First-principles data

1. O vacancy close to the interface between Al2O3 and the cation-terminated (001) surface of In0.5Ga0.5As, 5.8 Å into the amorphous Al2O3 from interface 2, the lower cation-terminated (001) face of In0.5Ga0.5As against Al2O3, at a site bonded to 3 Al: TASK (remark: one site in one model; shallow levels aren't counted; a nearby site is lower; a lower state of another sort isn't counted; a lower structure may be missing) stable charge state q at EF = EV (In0.5Ga0.5As) 2 e, favored charge state under n-type-limit conditions, EF = EC of In0.5Ga0.5As 0.00 e
2. H-terminated Ge(001)-(2×1) except at the reaction site, reaction Ge2H6(g) → GeH3* + GeH3* (dissociative adsorption) at the two atoms of one dimer (bare Ge and bare Ge), surface supercell of 2.56 nm²: transition-state theory on HSE06-D3(BJ)//r²SCAN+rVV10 with a ωB97M-V cluster correction (remark: r2SCAN+rVV10 missed its lab check on barriers) log10 r (r in s⁻¹ per free site), from the gas phase at 1 Torr and 300 °C -2.8, log10 r (r in s⁻¹ per free site), from the gas phase at 1 Torr and 400 °C -2.2, log10 r (r in s⁻¹ per free site), from the gas phase at 1 Torr and 500 °C -1.6, log10 of the rate constant in s⁻¹ from the adsorbed state at 300 °C 2.8, log10 of the rate constant in s⁻¹ from the adsorbed state at 400 °C 4.3, log10 of the rate constant in s⁻¹ from the adsorbed state at 500 °C 5.3